Simulation summary

At the HSE06 level, Si on Hf's site near the interface of monoclinic HfO2(001) on amorphous SiO2 (5.8 Å into the monoclinic HfO2 from interface 1, at a site bonded to 7 O) (remark: one site in one model) shows a total spin moment in charge state -1 of 1 μB, a d_min of the Si atom (bond to O, q = -1) of 1.667 Å, a q_IAO(Si), charge state -1 of 1.29 e and a largest Hirshfeld atomic magnetic moment, on Si, in charge state -1 of 0.56 μB.
At the HSE06 level, interstitial carbon close to the interface of nitridated SiO2 on the polar faces of 4H-SiC (0.6 Å into the amorphous SiO2 from interface 2, the C face, (000-1), of 4H-SiC against nitrided SiO2, bonded to 2 C at charge +2, bonded to 1 C + 3 Si at charge -2) (remark: one site in one model; its depth differs with its charge) shows a total spin moment in charge state +2 of 0.00 μB, a closest-neighbor bond length of the C atom, to another C, charge state +2 of 1.299 Å and a q_IAO(C), charge state +2 of 0.16 e.
At the HSE06+D3(BJ) level, an O DB (two Hf backbonds) + H near the a-HfO2/ML-MoS2 interface (1.4 Å into the amorphous HfO2 from interface 2) (remark: one site in one model) shows a total spin moment in charge state 0 of 0.00 μB.
At the HSE06 level, an O dangling bond (backed by one Si) with added OH near the interface of SiO2 on Si0.75Ge0.25(001) strained to Si (5.4 Å into the amorphous SiO2 from interface 1) (remark: one site in one model) shows a total spin moment in charge state 0 of 0.00 μB.
According to HSE06, a Ga vacancy near the interface between Al2O3 and As-terminated In0.5Ga0.5As(001) (8.4 Å into the In0.5Ga0.5As from interface 2, the lower As-terminated (001) face of In0.5Ga0.5As against Al2O3, at a site bonded to 4 As) (remark: one site in one model) has a total spin moment in charge state -3 of 0.00 μB and a minimum As–As distance across the vacancy (q = -3) of 3.53 Å.
At the HSE06 level, interstitial O near the a-SiO2/a-InGaZnO4 interface (4.7 Å into the amorphous InGaZnO4 from interface 1, bonded to 1 Ga + 1 In + 1 O at charge +2, bonded to 2 Ga + 2 In at charge -2) (remark: one site in one model; its depth differs with its charge) shows a total spin moment in charge state +2 of 0.00 μB, a closest-neighbor bond length of the O atom, to another O, charge state +2 of 1.419 Å and a q_IAO(O), charge state +2 of -0.42 e.
At the HSE06 level, interstitial O near the interface of amorphous ZrO2 on amorphous Al2O3 (4.9 Å into the amorphous Al2O3 from interface 1, bonded to 2 Al + 1 O at charge +2, bonded to 4 Al at charge -2) (remark: one site in one model) shows a total spin moment in charge state -2 of 0.00 μB, a d_min of the O atom (bond to Al, q = -2) of 1.757 Å and a q_IAO(O), charge state -2 of -0.90 e.
At the HSE06 level, a regular Al atom (as a self-trapping site) near the interface of amorphous Al2O3 on amorphous InGa3Zn2O8 (1.8 Å into the amorphous Al2O3 from interface 1, at a site bonded to 4 O) (remark: one site in one model) shows a total spin moment in charge state 0 of 0.00 μB.
According to RPBE-D3(0) on r2SCAN+rVV10 geometries, one Ne atom on free-standing graphene with a four-atom hole (one C and its three neighbours) (at the transition state for passing through) (remark: the spin state depends on the k-mesh) has a total spin magnetic moment of 0.72 μB.
According to HSE06, interstitial H near the interface of SiO2 on Si(110) (3.0 Å into the amorphous SiO2 from interface 2, bonded to 1 O at charge +1, bonded to 1 Si at charge -1) (remark: one site in one model; its rebonding leaves an atom further out short of a bond; the H stays a proton, with its electrons on the stack's own atoms) has a total spin moment in charge state 0 of 1 μB, a d_min of the H atom (bond to O, q = 0) of 0.960 Å, a q_IAO(H), charge state 0 of 0.40 e and a largest Hirshfeld atomic magnetic moment, on Si, in charge state 0 of 0.53 μB.
At the HSE06 level, an O vacancy near the interface of orthorhombic Hf0.5Zr0.5O2(100) on amorphous Al2O3 (2.8 Å into the orthorhombic Hf0.5Zr0.5O2 from interface 2, at a site bonded to 2 Hf + 2 Zr) (remark: one site in one model) shows a total spin moment in charge state -1 of 1 μB, a d_min(Hf-Zr) across the vacancy, q = -1 of 3.25 Å and a largest Hirshfeld atomic magnetic moment, on Zr, in charge state -1 of 0.33 μB.
According to HSE06, an N vacancy near the interface of Al2SiO5 on GaN(0001) (1.5 Å into the GaN from interface 1, the Ga face, (0001), of GaN against Al2SiO5, at a site bonded to 4 Ga) (remark: one site in one model; a charge may be bound only by the small cell) has a total spin moment in charge state -2 of 1 μB, a minimum Ga–Ga distance across the vacancy (q = -2) of 2.54 Å and a largest Hirshfeld atomic magnetic moment, on Ga, in charge state -2 of 0.16 μB.
According to HSE06+D3(BJ), W substituting for Hf near the interface of amorphous HfO2 on single-layer WS2 (2.3 Å into the amorphous HfO2 from interface 1, at a site bonded to 6 O) (remark: one site in one model) has a total spin moment in charge state +1 of 1 μB, a d_min of the W atom (bond to O, q = +1) of 1.789 Å, a q_IAO(W), charge state +1 of 1.82 e and a largest Hirshfeld atomic magnetic moment, on W, in charge state +1 of 0.78 μB.
According to HSE06, Zr on Pt's site in free-standing monolayer 1T-PtSe2 (remark: such sites, shapes and spins missed their lab check) has a total spin moment, charge state -1 of 1 μB, a shortest Zr–Se bond length, charge state -1 of 2.55 Å and a net Bader charge of Zr in the -1 charge state of 2.05 e.
At the HSE06 level, a Ga vacancy near the SiO2/GaN interface, polar faces (3.3 Å into the GaN from interface 1, the Ga face, (0001), of GaN against SiO2, at a site bonded to 4 N) (remark: one site in one model; the defect moves or rebonds away from this site) shows a total spin moment in charge state +3 of 0.00 μB and a minimum N–N distance across the vacancy (q = +3) of 1.11 Å.
At the HSE06 level, near-interfacial V_O defect containing 2 added H atoms, a-La2O3 on a-SiO2 (1.8 Å into the amorphous La2O3 from interface 1) (remark: one site in one model) shows a total spin moment in charge state +2 of 0.00 μB.
At the HSE06 level, a Ga vacancy near the Si3N4/Al0.25Ga0.75N interface, polar faces (5.8 Å into the Al0.25Ga0.75N from interface 1, the metal face, (0001), of Al0.25Ga0.75N against Si3N4, at a site bonded to 4 N) (remark: one site in one model) shows a total spin moment in charge state -3 of 0.00 μB and a minimum N–N distance across the vacancy (q = -3) of 3.47 Å.
According to HSE06, V_O with NH added near the HfO2/Si(001) interface (0.3 Å into the amorphous HfO2 from interface 1, the upper (001) face of Si against HfO2) (remark: one site in one model; the passivant doesn't stay bonded at the defect) has a total spin moment in charge state -2 of 0.00 μB.
According to HSE06, C on Si's site with added H near the interface of pseudomorphic Si0.75Ge0.25 on Si(001) (3.4 Å into the Si from interface 1) (remark: one site in one model) has a total spin moment in charge state -1 of 0.00 μB.
At the HSE06 level, In on P's site near the interface of Al2O3 on In-terminated InP(001) (1.1 Å into the InP from interface 2, the lower cation-terminated (001) face of InP against Al2O3, at a site bonded to 4 In) (remark: one site in one model) shows a total spin moment in charge state +3 of 1 μB, a d_min of the In atom (bond to O, q = +3) of 2.135 Å, a q_IAO(In), charge state +3 of 0.58 e and a largest Hirshfeld atomic magnetic moment, on In, in charge state +3 of 0.20 μB.
At the HSE06 level, N interstitial defect near the interface between SiO2 and the underlying Si3N4 (5.9 Å into the amorphous Si3N4 from interface 1, bonded to 3 Si at charge +1, bonded to 3 Si at charge -1) (remark: one site in one model) shows a total spin moment in charge state 0 of 1 μB, a d_min of the N atom (bond to Si, q = 0) of 1.659 Å, a q_IAO(N), charge state 0 of -1.10 e and a largest Hirshfeld atomic magnetic moment, on N, in charge state 0 of 0.38 μB.
At the HSE06 level, a Si vacancy containing 2 H atoms close to the interface between Si4O5N2 and the underlying Si(001) (1.0 Å into the Si from interface 1) (remark: one site in one model) shows a total spin moment in charge state +2 of 0.00 μB.
According to HSE06, near-interface N_O in an a-HfO2/a-InGa3Zn2O8 stack (1.9 Å into the amorphous HfO2 from interface 1, at a site bonded to 3 Hf + 1 Zn) (remark: one site in one model) has a total spin moment in charge state +5 of 0.00 μB, a d_min of the N atom (bond to O, q = +5) of 1.221 Å and a q_IAO(N), charge state +5 of 0.35 e.
At the HSE06 level, interstitial H near the interface of Al2O3 on Si(001) (0.8 Å into the amorphous Al2O3 from interface 2, the lower (001) face of Si against Al2O3, bonded to 1 O at charge +1, bonded to 1 Si at charge -1) (remark: one site in one model; the defect moves or rebonds away from this site) shows a total spin moment in charge state 0 of 1 μB, a closest-neighbor bond length of the H atom, to another H, charge state 0 of 0.761 Å, a q_IAO(H), charge state 0 of 0.02 e and a largest Hirshfeld atomic magnetic moment, on Si, in charge state 0 of 0.50 μB.
According to HSE06, an O vacancy with added S near the interface of amorphous HfO2 on amorphous In2O3 (5.4 Å into the amorphous HfO2 from interface 1) (remark: one site in one model) has a total spin moment in charge state +1 of 1 μB, a d_min of the S atom (bond to Hf, q = +1) of 2.523 Å, a q_IAO(S), charge state +1 of -0.16 e and a largest Hirshfeld atomic magnetic moment, on S, in charge state +1 of 0.67 μB.
At the HSE06 level, Te on Se's site in free-standing monolayer MoSSe (Janus 2H) (remark: such sites, shapes and spins missed their lab check) shows a total spin moment, charge state 0 of 0.0 μB, a shortest Te–Mo bond length, charge state 0 of 2.69 Å and a net Bader charge of Te in the 0 charge state of -0.17 e.
According to rev-vdW-DF2 on r2SCAN+rVV10 geometries, a single Cl atom on a freestanding 1H-MoS2 monolayer with one S vacancy in the top surface (where it lands from below) has a total spin magnetic moment of 1 μB.
According to HSE06+D3(BJ), an N vacancy with added H near the interface of h-BN on monolayer WSe2 (1.9 Å into the h-BN from interface 1) (remark: one site in one model; its depth differs with its charge) has a total spin moment in charge state +1 of 1 μB, a d_min of the H atom (bond to B, q = +1) of 1.223 Å, a q_IAO(H), charge state +1 of 0.03 e and a largest Hirshfeld atomic magnetic moment, on B, in charge state +1 of 0.27 μB.
At the HSE06 level, S on Se's site beside a vacancy of Se across the layer in free-standing monolayer 2H-WSe2 (remark: such sites, shapes and spins missed their lab check) shows a total spin moment, charge state 0 of 0.0 μB, a shortest S–W bond length, charge state 0 of 2.37 Å, a net Bader charge of S in the 0 charge state of -0.80 e, a total spin moment, charge state -1 of 1 μB, a shortest S–W bond length, charge state -1 of 2.37 Å and a net Bader charge of S in the -1 charge state of -0.83 e.
According to rev-vdW-DF2 on r2SCAN+rVV10 geometries, one B atom on suspended h-BN monolayer with 6 O atoms substituted at the rim of a four-atom vacancy made of one N and its three neighbours (where it lands) (remark: bonds of the sheet break open) has a total spin magnetic moment of 1 μB.
According to HSE06, an As vacancy near the interface of Al2O3 on As-terminated GaAs(001) (9.4 Å into the GaAs from interface 1, the upper As-terminated (001) face of GaAs against Al2O3, at a site bonded to 4 Ga) (remark: one site in one model) has a total spin moment in charge state 0 of 1 μB, a minimum Ga–Ga distance across the vacancy (q = 0) of 2.84 Å and a largest Hirshfeld atomic magnetic moment, on Ga, in charge state 0 of 0.33 μB.
At the HSE06 level, interstitial H near the interface of Hf0.5Zr0.5O2/SiO2 on Si(001) (2.1 Å into the amorphous SiO2 from interface 2, the first interface of SiO2 with Hf0.5Zr0.5O2, bonded to 1 O at charge +1, bonded to 1 Hf at charge -1) (remark: one site in one model) shows a total spin moment in charge state -1 of 0.00 μB, a d_min of the H atom (bond to Hf, q = -1) of 1.820 Å and a q_IAO(H), charge state -1 of -0.28 e.